DFT results

compound; symmetry; method; θ_D^el [K]
K2CdThTe3S; No. 6; PET-MAD-S 1.6+D3(BJ) (machine-learned potential); 172.0
BeHg2Se3; Cmc21; MACE-MPA-0+D3(BJ) (machine-learned potential); 182.8
V5Ag; No. 65; PBEsol; 425.3
In3P2As; No. 21; GFN1-xTB (tight binding); 228.2
Cs2BaMg2S4; No. 12; PBEsol; 206.3
CuRh2Zn; No. 119; PBEsol; 351.2
Pb2AlNbO6; P4/mmm; PBEsol; 502.9
PdSnBi2; No. 65; PBEsol; 115.8